Crystal & System & Theory & Shortest O-Mo distance [Å] & Bader charge of the O solute [e] & Expansion normal to the boundary, relative to the clean one [Å] \\
\hline
O-decorated Σ5 (310)[001] symmetric tilt grain boundary in bcc Mo & interstitial, 6.37 solute atoms per nm² & r2SCAN & 2.13 & -1.26 & 0.16 \\